## C8H18BrLiN2O4 in Fdd2
r2SCAN+rVV10 results
nearest neighbours (N–H): 1.05 Å
nearest neighbours (C–H): 1.09 Å
nearest neighbours (C–O): 1.25 Å
nearest neighbours (Li–O): 1.90 Å
nearest neighbours (H–Br): 2.60 Å

## Y2Ta4Ga3N3 in C2/c
r2SCAN results
nearest neighbours (Ta–N): 2.13 Å
nearest neighbours (Y–N): 2.41 Å
nearest neighbours (Ga–Ga): 2.77 Å

## MnCr2VO8 in Cmmm
r2SCAN+U results
nearest neighbours (V–O): 1.87 Å
nearest neighbours (Mn–O): 1.88 Å
nearest neighbours (Cr–O): 1.91 Å

## C3H10HgI3N in P21/c
r2SCAN+rVV10 results
nearest neighbours (N–H): 1.03 Å
nearest neighbours (H–C): 1.09 Å
nearest neighbours (Hg–I): 2.73 Å

## La5Co2Zn2 in Cmce
r2SCAN results
nearest neighbours (La–Co): 2.59 Å
nearest neighbours (La–Zn): 3.21 Å

## As in Pm-3m
r2SCAN results
nearest neighbours (As–As): 2.71 Å

## CsCuMnSe3 in P21/m
r2SCAN+rVV10 results
nearest neighbours (Cu–Se): 2.42 Å
nearest neighbours (Mn–Se): 2.51 Å
nearest neighbours (Cs–Se): 3.56 Å

## TlRe2O2F6 in C2/m
r2SCAN results
nearest neighbours (Re–O): 1.86 Å
nearest neighbours (Re–F): 1.92 Å
nearest neighbours (Tl–F): 2.81 Å

## Np2BrF6 in C2/m
r2SCAN+U results
nearest neighbours (Np–F): 2.25 Å
nearest neighbours (Np–Br): 2.85 Å

## Ga2TeSe2 in Cc
r2SCAN+rVV10 results
nearest neighbours (Ga–Se): 2.34 Å
nearest neighbours (Ga–Te): 2.62 Å

## CeIn3Br6 in P21/c
r2SCAN+U results
nearest neighbours (Ce–Br): 2.92 Å
nearest neighbours (In–Br): 3.16 Å

## Cu2PtGa in P4/mmm
r2SCAN results
nearest neighbours (Cu–Cu): 2.62 Å
nearest neighbours (Pt–Ga): 2.62 Å

## KLaAu2Bi2 in P-3m1
r2SCAN+rVV10 results
nearest neighbours (Au–Bi): 2.81 Å
nearest neighbours (La–Au): 3.27 Å
nearest neighbours (K–Bi): 3.64 Å

## C12H16O7 in P-1
r2SCAN+rVV10 results
nearest neighbours (C–H): 1.09 Å
nearest neighbours (C–O): 1.21 Å

## La4Rh3Bi8 in P-4m2
r2SCAN+rVV10 results
nearest neighbours (Rh–Bi): 2.66 Å
nearest neighbours (La–Rh): 3.24 Å
nearest neighbours (Bi–Bi): 3.26 Å

## Cr4Mn5Al in P4/mmm
r2SCAN results
nearest neighbours (Cr–Mn): 2.60 Å
nearest neighbours (Mn–Al): 2.67 Å

## Mg3Au2Bi in P4/mmm
r2SCAN results
nearest neighbours (Mg–Au): 2.82 Å
nearest neighbours (Bi–Bi): 3.33 Å

## NbPd5Ag2 in I4/mmm
r2SCAN results
nearest neighbours (Nb–Pd): 2.73 Å
nearest neighbours (Pd–Pd): 2.73 Å
nearest neighbours (Ag–Ag): 2.83 Å

## Sc6PtBi2 in P-62m
r2SCAN results
nearest neighbours (Sc–Pt): 2.73 Å
nearest neighbours (Sc–Bi): 3.05 Å

## Mg2TiPd9 in P4/mmm
r2SCAN results
nearest neighbours (Pd–Pd): 2.73 Å
nearest neighbours (Ti–Pd): 2.73 Å
nearest neighbours (Mg–Pd): 2.77 Å

## Pr2Ni2I in Cmcm
r2SCAN+rVV10 results
nearest neighbours (Ni–Ni): 2.34 Å
nearest neighbours (Pr–Ni): 2.87 Å
nearest neighbours (Pr–I): 3.43 Å

## LaCuSi in I41md
r2SCAN results
nearest neighbours (Cu–Si): 2.41 Å
nearest neighbours (La–Cu): 3.17 Å

## La3Mg7In4 in C2/m
r2SCAN results
nearest neighbours (Mg–In): 2.86 Å
nearest neighbours (La–Mg): 3.43 Å
nearest neighbours (La–In): 3.45 Å

## La5Bi4Se in Immm
r2SCAN+rVV10 results
nearest neighbours (La–Se): 3.17 Å
nearest neighbours (La–Bi): 3.25 Å